Calculated properties

* reaction Ru(tmm)(CO)3(g) + 11 H2O(g) → Ru(s) + 7 CO2(g) + 14 H2(g), tmm: trimethylenemethane: CCSD(T) with measured sublimation enthalpies ΔH_rxn(298 K) 3.52 eV
* the reaction Rh(hfac)(CO)2(g) + 5/4 O2(g) → Rh(s) + CF3CHO(g) + 3/2 CF2O(g) + 1/2 CO2(g) + 3 CO(g), hfac: hexafluoroacetylacetonate: CCSD(T) with measured sublimation enthalpies ΔH_rxn(298 K) -3.62 eV
* Mo(CO)6(g) + 6 N2O(g) → Mo(s) + 6 CO2(g) + 6 N2(g): ωB97M-V with measured sublimation enthalpies (remark: this method missed its lab check) ΔH_rxn(298 K) -20.74 eV